{"compound": "gaseous BaCl⁻", "system": "singlet, anion of: barium monochloride", "method": "ωB97X-D3(BJ)", "stockholder (Hirshfeld) charge on Ba [e]": -0.47, "stockholder (Hirshfeld) charge on Cl [e]": -0.53}